DFT results

With DFT-HSE06, we obtain for H at an interstitial site in amorphous Sn-Zn oxide (Sn:Zn = 1:2 at. ratio) (154-atom sample no. 4, Fermi level at the conduction band minimum, against ½H2) (remark: a learned potential made the glass; not checked against measurements) a formation energy of the most favorable site in the +1 charge state of -1.11 eV and a minimum E_form over sites (q = -1, non-hydride structures omitted at q = -1) of 0.82 eV.

With HSE06 (relaxed in HSE06), we obtain for interstitial H in amorphous In2O3 (in cells of 150 atoms) (150-atom sample no. 6, Fermi level at the conduction band minimum, against ½H2) (remark: a learned potential made the glass; not checked against measurements) a formation energy of the most favorable site in the +1 charge state of -1.77 eV, a minimum E_form over sites (q = -1, non-hydride structures omitted at q = -1) of 0.90 eV and a lowest formation energy over all sites for a hydroxyl next to two trapped electrons at charge -1 of 0.03 eV.